Simulation summary

r2SCAN+rVV10 run on α-quartz SiO2(10-10) with 7.6 vicinal silanols per nm², after adsorbing 4.6 HCl per nm², 1.31 nm^2 surface supercell (remark: from a provisional projection) finished: ICOHP(Cl-H), mean for added Cl bonded to 1 H = -7.45 eV, mean Cl-H bond order (ICOBI) for added Cl bonded to 1 H = 0.81